First-principles data

[optB88-vdW//rev-vdW-DF2] the reaction SiClCH2CHCH2* → SiCH2CHCH2* + Cl* on Ni/Si-terminated NiSi(010) (axes b < a < c) (remark: not checked against measurements): reaction energy at infinite separation of the adsorbed species = 0.11 eV
[RPBE//rev-vdW-DF2] ligand-dissociation step Pt(cyclo[CH₂CH₂CHCHCH₂CHCHCH])* ⟶ Pt* + cyclo[CH₂CH₂CHCHCH₂CHCHCH]* at the Pt(111) surface (remark: this method puts whole depositions too far uphill): reaction energy at infinite separation of the adsorbed species = 0.91 eV
[r2SCAN+rVV10] AlN (amorphous), reaction Al-N + H2S → Al-SH + H-N of one molecule with one Al-N bond, single representative site, r(Al–N) = 1.97 Å, 4 N on the attacked Al, 4 Al on the leaving N, angles to the bond 89°/107°/112° (remark: this method missed its lab check on reaction energies; a learned potential made the glass; other bonds change too; the search is unsure in glasses with a metal; the molecule falls apart with no barrier): reaction energy relative to the gas-phase molecule and the pristine glass (negative = exothermic) = 4.44 eV
[r2SCAN+rVV10//rev-vdW-DF2] reaction Hf(HN(CH3)2)(N(CH3)2)CpN* → Hf(N(CH3)2)CpN* + HN(CH3)2* on Hf/N-terminated HfN(100) (remark: this method puts whole depositions too far uphill): reaction energy at infinite separation of the adsorbed species = 0.03 eV
[optB88-vdW//rev-vdW-DF2] surface step MoCl₅* + SiI₃* → MoCl₄* + SiClI₃* at MoSi₂(110) in its tetragonal phase with mixed Mo/Si termination (remark: this method puts whole depositions too far uphill): reaction energy at infinite separation of the adsorbed species = -0.06 eV
[r2SCAN+rVV10] TiSi₂O₆ (amorphous), reaction Si-O + H2O → Si-OH + H-O of one molecule with one Si-O bond, lowest-lying among such bonds considered (remark: this method missed its lab check on reaction energies; a learned potential made the glass; the search is unsure in glasses with a metal): reaction energy relative to the gas-phase molecule and the pristine glass (negative = exothermic) = -1.13 eV
[optB88-vdW//rev-vdW-DF2] the reaction CH2NH* → CH2* + NH* on Al-terminated D023-ZrAl3(110) (remark: not checked against measurements): reaction energy at infinite separation of the adsorbed species = -1.39 eV
[RPBE//r2SCAN+rVV10] hydroxylated monoclinic HfO₂(1̄11) with 2.3 terminal and 2.3 bridging OH/nm², reaction O-H* + MoCl5 → O-MoCl4* + HCl (first ligand exchange), slab model with a 1.31 nm² lateral cell (remark: not checked against measurements): ΔE_rxn from the separated reactants to the separated products = -0.69 eV, energy change from separated reactants to products still adsorbed on the surface = -0.66 eV, desorption energy of the gaseous product = -0.03 eV
[r2SCAN+rVV10] clean Si0.75Ge0.25(001)-2×1, strained to the lattice of Si (−1.0%), reaction Te (adatom) + Si (top layer) → Te (top layer) + Si (adatom) (an adatom's exchange into the top layer), 2.36 nm² cell (remark: not checked against measurements; a bare dimer is flat rather than buckled in some state; one random arrangement of the alloy): reaction energy = 0.91 eV
[r2SCAN+rVV10//rev-vdW-DF2] formation of cyclo[CH₂CH₂CH₂CH₂CH₂CH]* and H* from cyclo[CH₂CH₂CH₂CH₂CH₂CH₂]* on the RuAl(110) facet with Al/Ru termination (remark: not checked against measurements; the slab's lower magnetic state isn't used): reaction energy at infinite separation of the adsorbed species = -0.10 eV
[optB88-vdW//rev-vdW-DF2] reaction Cu(hfac)* → Cu* + hfac* on Al/Cu-terminated θ-CuAl2(101), hfac: hexafluoroacetylacetonate (remark: this method puts whole depositions too far uphill; the surface itself rearranges): reaction energy at infinite separation of the adsorbed species = -0.14 eV
[RPBE//r2SCAN+rVV10] otherwise H-saturated 3C-SiC(001)-2×1 slab, reaction SiH2(g) → SiH2* (addition to dangling bonds; the Si atom bridges the two sites) at the two atoms of one dimer (bare Si and bare Si), slab model with a 1.52 nm² lateral cell (remark: not checked against measurements; a structure isn't fully relaxed; other bonds change too; the product isn't quite the equation's): reaction energy from separated reactants to product = -3.26 eV
[rev-vdW-DF2] surface reaction CHC(CF₃)(O)O_ads → CHC(CF₃)O_ads + O_ads on single-crystal Ir(100) (remark: not checked against measurements): reaction energy at infinite separation of the adsorbed species = -0.62 eV
[rev-vdW-DF2] reaction Co(acac)3* → Co(CH3C(O)CC(CH3)O)(acac)2* + H* on Co/Si-terminated CoSi2(110), acac: acetylacetonate (remark: this method puts whole depositions too far uphill): reaction energy at infinite separation of the adsorbed species = -1.05 eV
[HSE06-D3(BJ)//r2SCAN+rVV10] clean w-ZnO(101̄0), etch step (*Br)2(*O)2(*OH)Zn → the surface without it + ZnBr2(g) (ZnBr2 leaving; once the site has reacted with 2 HBr), periodic surface cell, 1.34 nm² in area (remark: not checked against measurements; it's only for a move to another site): reaction energy excluding product desorption = 0.16 eV
[rev-vdW-DF2//r2SCAN+rVV10] α-cristobalite SiO2(101) with 4.9 single silanols per nm², etch step (*O)2SiF2 + HF(g) + NH3(g) → (*O)SiF3 + *OH + NH3(g) (HF breaking the Si-O back bond, with NH3 as the proton's relay; once the site has reacted with 1 HF), 1.63 nm² cell (remark: not checked against measurements): ΔE_rxn (separated reactants → separated products) = -0.31 eV, energy of the separated products relative to the separated reactants, at the most favourable site found = -0.44 eV, reaction energy with products still adsorbed, relative to the separated reactants = -1.04 eV, product desorption energy = 0.74 eV
[r2SCAN+rVV10//rev-vdW-DF2] TiSi₂(131) surface step SiBr₂I(ad) → SiBrI(ad) + Br(ad) (Strukturbericht C54, Si/Ti-terminated, cell edges a < b < c) (remark: not checked against measurements; a bond is so stretched that an adsorbate may be little more than its pieces): reaction energy at infinite separation of the adsorbed species = -1.41 eV
[PBE0-D3(BJ) on r2SCAN+rVV10 geometries] Zr₂Al₂O₇ (amorphous), reaction Zr-O + NH3 → Zr-NH2 + H-O of one molecule with one Zr-O bond, one scissile bond of 2.17 Å picked for a low-energy TS, attacked Zr centre bearing 7 O, departing O bearing 1 Al and 2 Zr at 99° and 138° to the scissile bond (remark: the same calculation in r2SCAN+rVV10 missed its lab check on reaction energies; a learned potential made the glass; other bonds change too; the search is unsure in glasses with a metal; the attacked bond doesn't fully break): reaction energy relative to the gas-phase molecule and the pristine glass (negative = exothermic) = 0.52 eV
[rev-vdW-DF2] reaction Al(CH3CH(CH2)CH3)(acac)* → Al(CH3CH(CH2)CH3)* + acac* on Al-terminated NiAl(100), acac: acetylacetonate (remark: this method puts whole depositions too far uphill): reaction energy at infinite separation of the adsorbed species = 0.02 eV
[rev-vdW-DF2//r2SCAN+rVV10] Si(110), with one H on each top Si atom, etch step (*Si)(*SiH)2Si• + Br2(g) → (*Si)(*SiH)2SiBr + Br(g) (the dangling bond taking Br from Br2), 1.25 nm² cell (remark: not checked against measurements; without the halogen atom's spin-orbit coupling): ΔE (separated reactants → separated products) = -1.26 eV, relative energy of the adsorbed product state (separated reactants = 0) = -1.88 eV
[optB88-vdW//rev-vdW-DF2] Si₃H₈* scission to SiH₃SiH₂SiH₂* + H* on Si-terminated PtSi (011) (axis convention b < a < c) precovered by 6.3 Cl nm⁻², slab area 1.58 × 10⁻¹⁴ cm² per cell (remark: not checked against measurements; the surface itself rearranges): reaction energy at infinite separation of the adsorbed species = 0.41 eV
[r2SCAN+rVV10] hydroxylated α-Al₂O₃(0001) with 15.3 bridging OH per nm², reaction O-H* + (O)2WF4* → (O)3WF3* + HF (later ligand exchange; following O-H* + WF6 → O-WF5* + HF and then O-H* + O-WF5* → (O)2WF4* + HF; the grafted W is bonded to two O and one OH of the surface), simulation box cross-sectional area: 1.37 nm2 (remark: not checked against measurements): ΔE_rxn (to separated products) = 1.06 eV, ΔE_rxn to the separated products at the best site found = 0.94 eV, surface reaction energy before desorption of the gaseous product = 0.51 eV, desorption energy of the gas-phase product = 0.55 eV
[r2SCAN+rVV10//rev-vdW-DF2] AlH(CH₃)₂* dissociation to Al(CH₃)₂* and H* on the Al/Sc-terminated Al₃Sc(111) surface at a preadsorbed Br coverage of 8.6 nm⁻², slab area 1.16 × 10⁻¹⁴ cm² per cell (remark: this method puts whole depositions too far uphill; the layer rearranges into a higher form than its reference, and a lower one may exist; an adsorbed state may be short-lived): reaction energy at infinite separation of the adsorbed species = -0.63 eV
[RPBE//rev-vdW-DF2] elementary step HCOOH* ⟶ COOH* + H* on a Ru(0001) surface precovered with hexafluoroacetylacetonate at 1.3 nm⁻², 1.59 nm² cell, hfac: hexafluoroacetylacetonate (remark: not checked against measurements; an adsorbed state may be short-lived): reaction energy at infinite separation of the adsorbed species = -0.34 eV